Computed values

We ran r²SCAN+rVV10 on BiScTe3 (P2/m) and found that its shear modulus is 18 GPa and its Young's modulus is 46 GPa.
We ran DFT-r2SCAN on Ag2ZnSiTeS3 (Cm) and found that its shear modulus is 19 GPa and its Young's modulus is 53 GPa.
We ran DFT-r2SCAN on monoclinic lutetium oxyfluoride and found that its shear modulus is 62 GPa and its Young's modulus is 163 GPa.
We ran DFT-r2SCAN on Ca2RuGa3 (P63/mmc) and found that its shear modulus is 48 GPa and its Young's modulus is 118 GPa.
We ran DFT-r2SCAN on NaAcS2 (R-3m) and found that its shear modulus is 22 GPa and its Young's modulus is 55 GPa.
We ran r²SCAN+rVV10 on CaNb6Sn6 (P6/mmm) and found that its shear modulus is 75 GPa and its Young's modulus is 186 GPa.
We ran DFT-r2SCAN on KZn4SbO7 (P63mc) and found that its shear modulus is 52 GPa and its Young's modulus is 139 GPa.
When Au (gold) (Fm-3m) is calculated with DFT-r2SCAN, the shear modulus is 18 GPa and the Young's modulus is 52 GPa. As measured, it has a shear modulus of 28.5 GPa (polycrystal, hard-drawn) and a Young's modulus of 78 GPa (fcc).